BF$_{3}$ adsorbate on a clean wurtzite ZnO(10$\bar{1}$0) slab, 0.75 intact molecules per nm²
functional: r²SCAN+rVV10
shortest bond from adsorbate F to surface Zn: 2.06 Å
shortest bond from adsorbate B to surface O: 1.49 Å
maximum change in B–F bond length upon adsorption: 0.161 Å